Simulation summary

clean 4H-SiC(11-20) surface, surface C atom (bonded to H and 3 Si; level with the adsorbate-free surface's top heavy atom) beside reacted HBr (split into Br (on Si) and H (on C)), θ = 0.93 nm⁻² by r2SCAN ΔSCF on r2SCAN+rVV10 geometries (remark: its lab check passed, but had no case like this; other products may be lower) => C 1s core-level binding energy (CLBE, from the surface's pre-adsorption vacuum level, aligned to one measured peak) 288.77 eV, C 1s core-level shift with respect to the substrate line 0.96 eV, initial-state term of ΔE_B(C 1s) relative to the substrate line 0.72 eV, final-state contribution to the C 1s core-level shift relative to the substrate peak 0.24 eV
(0001)-oriented β-Si3N4 with surface concentrations of 6.0 × 10¹⁴ NH2/cm² and 6.0 × 10¹⁴ NH/cm², C atom (in a molecule with no bond to the surface; bonded to O and 3 C; C-O 1.42 Å, C-C 1.53 Å) of intact adsorbed Hf(OtBu)4, θ = 0.67 nm⁻² by r2SCAN ΔSCF on r2SCAN+rVV10 geometries (remark: its lab check passed, but had no case like this) => C 1s core-level binding energy (CLBE, from the surface's pre-adsorption vacuum level, aligned to one measured peak) 291.68 eV